First-principles data

[r²SCAN] an N vacancy near the interface of Al2O3 on Al0.25Ga0.75N(0001), 1.5 Å into the Al0.25Ga0.75N from interface 1, the Ga face, (0001), of Al0.25Ga0.75N against Al2O3, at a site bonded to 1 Al + 3 Ga (remark: one site in one model; a metastable level in HSE06; the same calculation in HSE06 missed its lab check): E_t − E_v (0/-1), Al0.25Ga0.75N = 2.77 eV
[r²SCAN] vacant N site near the interface of Si3N4 on both polar faces of Al0.25Ga0.75N, 5.3 Å into amorphous Si3N4 from interface 2 (N face, (000-1), of Al0.25Ga0.75N), site bonded to 3 Si (remark: one site in one model; one charge is only metastable; includes a wider rearrangement of the stack; the same calculation in HSE06 missed its lab check): E_t − E_v (+1/-1), Al0.25Ga0.75N = 3.07 eV